At the rVV10 level, SrH2S2 [#164] shows a volume of 21.6 Å³ per atom.